Simulation summary

Q: What does DFT (PBEsol) give for tetragonal Ba1 In1 Pd1 Sn2 (#107) (remark: without LO-TO splitting)?
A: The top optical phonon is 179 cm-1.

Task: estimate the DFT-LDA result for cubic La1 Ni1 Sb1 (#216) (lattice fixed to that of LuNiSb).
Answer: largest spin moment on one atom 0.000 μB

Q: What does DFT (r2SCAN) give for tetragonal Ba1 Ni4 Si4 Sr3 (#107) (ε_biax = +2.25% in the (100) plane, all other strains zero) (remark: without LO-TO splitting)?
A: The top optical phonon is 348 cm-1.

Q: What does hybrid DFT (HSE06) give for monoclinic Al1 Ga1 In2 P3 Sb1 (#8)?
A: The calculated band gap is 0.9 eV.

Q: What does PBEsol+D3(BJ) give for tetragonal Cd1 Li2 S4 Sn1 (#121) (ε_biax = +3% in the (001) plane, all other strains zero)?
A: The energy relative to the unstrained cell is 12.02 meV/atom and the mean in-plane stress, positive in tension is 2.904 GPa.

Q: What does DFT (r2SCAN) give for rhombohedral As1 Cd1 Se1 Y1 (#160)?
A: The calculated band gap is 1.3 eV.

Task: estimate the PET-OMAD-S (machine-learned potential) result for monoclinic Cu4 S7 Se1 Si2 Zn2 (#6).
Answer: volume 18 Å³/atom

Q: What does r2SCAN+D3(BJ) give for trigonal Ga1 In2 N6 Sc3 (#156) (remark: doubtful: it includes the strain energy of another functional's geometry)?
A: The energy of formation is -1.1 eV/atom.

Q: What does HSEsol give for cubic Ni1 P4 Pt3 Ru4 (#215)?
A: The shear modulus (Hill average) is 117.1 GPa, the Young's modulus (Hill average) is 308.6 GPa, the elastic constant C11 is 590.2 GPa, the elastic constant C12 is 126.4 GPa, the elastic constant C44 is 71.38 GPa and the Poisson's ratio (Hill average) is 0.317.

Task: estimate the hybrid DFT (HSE06) result for Li2TiO3 (Cmmm) (on the lattice of Li2ZrO3).
Answer: calculated band gap 3.1 eV

Task: estimate the DFT (r2SCAN) result for tetragonal Ag1 Pd2 Sn1 (#123).
Answer: density 10.73 g/cm³, lattice constant a 3.361 Å, lattice constant c 6.023 Å and mean distance from the Pd site to its 10 nearest neighbours 2.853 Å

Q: What does PBEsol+DMFT give for tetragonal Sn1 Ti1 Zr2 (#123)?
A: The largest lasting moment of a d shell in the paramagnet is 0.370 μB, the largest instantaneous moment of a d shell is 1.679 μB and the mass enhancement of the quasiparticles is 1.128.

Task: estimate the WC result for Ba2Au (I4/mmm).
Answer: density of states within about 0.2 eV of the Fermi level 0.914 states/eV per atom and mean Fermi velocity 3.998 10⁵ m/s

Task: estimate the hybrid DFT (HSE06) result for tetragonal Ga1 Ge1 Pt2 Sr2 (#99).
Answer: energy of formation -0.8 eV/atom

Task: estimate the DFT (PBEsol) result for hexagonal Au5 Sr1 (#191).
Answer: lowest optical phonon at the zone centre (negative if imaginary) 44.18 cm⁻¹, resistivity from phonons at 300 K (in the basal plane) 18.43 μΩ cm, resistivity from phonons at 300 K (along c) 6.625 μΩ cm, electron-phonon coupling constant λ 0.328 and electrons' mean free path at 300 K 12.48 nm

Q: What does PBEsol0 give for Ruddlesden-Popper barium orthostannate (under +3% shear between [001] and [100])?
A: The lowest optical phonon at the zone centre (negative if imaginary) is 91.96 cm⁻¹.